compound, symmetry, system, method, remark, unrelaxed cleavage energy (total for both faces) [J m-2]
SiO2, P3121, "mode I cleavage on (01-12), α-quartz, cut through a 0.23 Å interplanar gap, terminations O and Si", PBEsol on rescaled r2SCAN geometries, "not checked against measurements; a lower magnetic state may have been missed; may depend on the slab's thickness; the indices depend on the axes' setting, which may be turned 180° about c from the usual one", 6.62